| Crystal | Method | Remark | Energy of the Ni interstitial or interstitialcy above the most stable state of Ni there [eV] |
|---|---|---|---|
| Ni migration along the Σ5 (210)[001] symmetric tilt grain boundary in fcc Ag | RPBE | the same calculation in r2SCAN missed its lab check; may depend on the cell's width | 0.12 |